crystal	space group	case	functional	remark	result
Cu3Au-type Ni₃Pt	-	neutral Pt vacancy, under platinum-rich conditions	DFT-r2SCAN	-	unrelaxed defect formation energy 2.20 eV; net magnetic moment change Δμ -1.2 μ_B
orthorhombic SbO(AsO₄)	P2₁2₁2₁	neutral O vacancy, 4a position, fractional coordinates 0.18, 0.61, 0.25, oxygen-rich environment	DFT-r2SCAN	-	unrelaxed defect formation energy 3.19 eV; net magnetic moment change Δμ 0.0 μ_B
triclinic indium tin oxide In₄Sn₃O₁₂	P1	neutral In vacancy, 1a position, fractional coordinates 0.09, 0.55, 0.25, indium-rich environment	DFT-r2SCAN	-	unrelaxed defect formation energy 10.49 eV; net magnetic moment change Δμ 1 μ_B
BaAgAs	P63/mmc	neutral As vacancy, As-rich	r²SCAN+rVV10	ends as Ag on As's site beside a vacancy of Ag	unrelaxed defect formation energy 3.85 eV; net magnetic moment change Δμ 0.8 μ_B
tetragonal Ti-Cu compound Ti₂Cu₃	P4/nmm	neutral Cu vacancy, 2c position, (x, y, z) = (0.25, 0.25, 0.46), copper-rich environment	DFT-r2SCAN	-	unrelaxed defect formation energy 1.50 eV; net magnetic moment change Δμ 0.1 μ_B
tetragonal Mo₅B₂P	I4/mcm	neutral Mo vacancy, 4c position, (x, y, z) = (0, 0, 0), molybdenum-rich environment	DFT-r2SCAN	-	unrelaxed defect formation energy 1.46 eV; net magnetic moment change Δμ 0.0 μ_B
orthorhombic Sr₃MgGeN₄	Pnna	neutral Ge vacancy, under germanium-rich conditions	DFT-r2SCAN	-	unrelaxed defect formation energy 8.09 eV; net magnetic moment change Δμ 2 μ_B
La6BiO12	R-3	neutral Bi vacancy, Bi-rich	DFT-r2SCAN	-	unrelaxed defect formation energy 11.38 eV; net magnetic moment change Δμ 1 μ_B
cubic copper zinc oxide Cu₂ZnO₄	Fd-3m	neutral Zn vacancy, under zinc-rich conditions	DFT-r2SCAN	-	unrelaxed defect formation energy 6.14 eV; net magnetic moment change Δμ -2 μ_B
tetragonal niobium ruthenium silicide Nb₅Ru₄Si₄	I4/m	neutral Ru vacancy, under ruthenium-rich conditions	DFT-r2SCAN	-	unrelaxed defect formation energy 2.67 eV; net magnetic moment change Δμ 0.0 μ_B
hexagonal titanium palladium germanide TiPdGe	P-62m	neutral Ge vacancy, 1a position, fractional coordinates 0, 0, 0, germanium-rich environment	DFT-r2SCAN	-	unrelaxed defect formation energy 2.09 eV; net magnetic moment change Δμ 0.0 μ_B
scheelite-type CaMoO₄	I4₁/a	neutral O vacancy, under oxygen-rich conditions	DFT-r2SCAN	-	unrelaxed defect formation energy 5.55 eV; net magnetic moment change Δμ 0.0 μ_B
Cu2MgSiTe4	I-42m	neutral Te vacancy, Te-rich	r²SCAN+rVV10	-	unrelaxed defect formation energy 3.51 eV; net magnetic moment change Δμ 0.0 μ_B
Ti7TaN8	Fm-3m	neutral Ta vacancy, Ta-rich	DFT-r2SCAN	-	unrelaxed defect formation energy 2.31 eV; net magnetic moment change Δμ 0.0 μ_B
TaB	Cmcm	neutral B vacancy, B-rich	DFT-r2SCAN	-	unrelaxed defect formation energy 2.82 eV; net magnetic moment change Δμ 0.0 μ_B
tetragonal rubidium copper selenide RbCu₄Se₃	P4/mmm	neutral Se vacancy, Se-rich growth, Wyckoff site 1b at x = 0, y = 0, z = 0.5	DFT-r2SCAN	-	unrelaxed defect formation energy 2.78 eV; net magnetic moment change Δμ 0.0 μ_B
γ-Ca2SiO4	Pnma	neutral O vacancy, site 8d at 0.16 0.56 0.3, O-rich	DFT-r2SCAN	-	unrelaxed defect formation energy 6.53 eV; net magnetic moment change Δμ 0.0 μ_B
La2Rh3Si5	Ibam	neutral Rh vacancy, site 8j at 0.11 0.64 0, Rh-rich	DFT-r2SCAN	-	unrelaxed defect formation energy 3.13 eV; net magnetic moment change Δμ 0.0 μ_B
orthorhombic ruthenium silicide Ru₂Si	Pnma	neutral Ru vacancy, 4c position, (x, y, z) = (0.17, 0.25, 0.57), ruthenium-rich environment	DFT-r2SCAN	-	unrelaxed defect formation energy 1.94 eV; net magnetic moment change Δμ 0.0 μ_B
cubic Th-Au-Pb compound Th₃Au₃Pb₄	I-43d	neutral Au vacancy, under gold-rich conditions	DFT-r2SCAN	-	unrelaxed defect formation energy 1.78 eV
ω-Hf	-	neutral Hf vacancy, 2d position, fractional coordinates 1/3, 2/3, 0.5, hafnium-rich environment	DFT-r2SCAN	-	unrelaxed defect formation energy 2.33 eV
monoclinic calcium niobium oxide Ca₄Nb₂O₉	P2₁/c	neutral O vacancy, 4e (0.05, 0.7, 0.75), O-rich environment	DFT-r2SCAN	-	unrelaxed defect formation energy 6.74 eV; net magnetic moment change Δμ 0.0 μ_B
monoclinic Ga2S3	Cc	neutral S vacancy, site 4a at 0.2 0.09 0.63, S-rich	DFT-r2SCAN	-	unrelaxed defect formation energy 2.69 eV; net magnetic moment change Δμ 0.0 μ_B
monoclinic barium phosphide BaP₂	P2₁/c	neutral Ba vacancy, 2a position, fractional coordinates 0, 0, 0, barium-rich environment	r²SCAN+rVV10	-	unrelaxed defect formation energy 4.41 eV; net magnetic moment change Δμ 0.0 μ_B
zero-dimensional perovskite Cs₄PbBr₆	-	neutral Br vacancy, under bromine-rich conditions	r²SCAN+rVV10	-	unrelaxed defect formation energy 3.61 eV; net magnetic moment change Δμ 1 μ_B
sodalite-type Mg₄P₆N₁₂S	-	neutral P vacancy, under phosphorus-rich conditions	DFT-r2SCAN	-	unrelaxed defect formation energy 13.66 eV; net magnetic moment change Δμ 1 μ_B
tetragonal strontium scandium oxide Sr₃Sc₂O₆	I4/mmm	neutral Sc vacancy, under scandium-rich conditions	DFT-r2SCAN	-	unrelaxed defect formation energy 14.91 eV
orthorhombic Ge₂ON₂	Cmc2₁	neutral N vacancy, under nitrogen-rich conditions	DFT-r2SCAN	-	unrelaxed defect formation energy 3.68 eV; net magnetic moment change Δμ 1 μ_B
ScNiGe	Pnma	neutral Sc vacancy, Sc-rich	DFT-r2SCAN	-	unrelaxed defect formation energy 3.90 eV; net magnetic moment change Δμ 0.0 μ_B
cubic molybdenum palladium nitride Mo₃Pd₂N	P4₁32	neutral Mo vacancy, under molybdenum-rich conditions	DFT-r2SCAN	-	unrelaxed defect formation energy 2.59 eV; net magnetic moment change Δμ 0.0 μ_B
L10 MnAl	-	neutral Al vacancy, under aluminum-rich conditions	DFT-r2SCAN	-	unrelaxed defect formation energy 2.77 eV; net magnetic moment change Δμ 0.0 μ_B
hexagonal Y-Zn-Al compound YZnAl	P6₃/mmc	neutral Y vacancy, under yttrium-rich conditions	DFT-r2SCAN	-	unrelaxed defect formation energy 3.51 eV